Formula & Symmetry & Method & Result \\
\hline
MgMoIr$_2$ & P4/mmm & PET-OMat-S (machine-learned potential) & shear modulus (Hill average) 112.7 GPa; Young's modulus (Hill average) 284.4 GPa; elastic constant C11 397.0 GPa; elastic constant C12 94.16 GPa; elastic constant C13 140.1 GPa; elastic constant C33 261.2 GPa \\
CsZnSbBr6 & P312 & r²SCAN & highest zone-centre vibration of the computed cell 189.2 cm⁻¹ \\